{"formula": "rhombohedral caesium hexafluorobismuthate", "sg": "R-3", "case": "+3.6% shear strain between [1-100] and [0001]", "xc": "HSE06@PBE", "computed smallest direct gap [eV]": 5.071}
{"formula": "trigonal TiSn3S7Se", "sg": "P3m1", "xc": "rev-vdW-DF2", "computed smallest direct gap [eV]": 0.155}